First-principles data

We ran RPBE on TiMoSi2 (Pmm2) and found that its density of states within about 0.2 eV of the Fermi level is 0.460 states/eV per atom and its mean Fermi velocity is 5.127 10⁵ m/s. When Al6P4SbAs (Pm) is calculated with PBEsol, the formation energy is -0.44 eV per atom. We ran PBEsol on LuAgV4O12 (P-1) and found that its elastic Debye temperature is 311.5 K. When Cu2CoAl (P3m1) (on the lattice of Ir2CoAl) is calculated with PBE (remark: doubtful), the largest spin moment on one atom is 1.263 μB. When CsLiSnN2 (P-4m2) is calculated with PBEsol+D3(BJ), the computed smallest direct gap is 0.935 eV. We ran PET-MAD-S 1.6 (machine-learned potential) on Ga2AlAs2Sb (Cm) and found that its volume is 24.8 Å³ per atom. When Fe3Co (P4/mmm) is calculated with r²SCAN (remark: doubtful: it includes the strain energy of another functional's geometry), the formation energy is -0.13 eV per atom. When Sr2NdV3O8 (C2/m) is calculated with PBE+U, the lattice constant a is 5.586 Å, the lattice constant b is 5.636 Å, the lattice constant c is 11.99 Å and the β of the conventional cell is 90.60 °. When a 2D sheet of ZrS2 is calculated with LDA, the electron affinity is 5.48 eV. We ran MACE-MPA-0 (machine-learned potential) on TiTaCo8Cu2 (R3m) (-3% uniaxial strain along [0001]) and found that its volume is 12.0 Å³ per atom. When La4HfZr2O12 (R-3) (+2% uniaxial strain along [11-20], other dimensions held) is calculated with PBE, the mean electron effective mass is 1.39 electron masses. We ran PBE0@PBE on MgSnO2 (P4mm) and found that its computed band gap is 2.95 eV.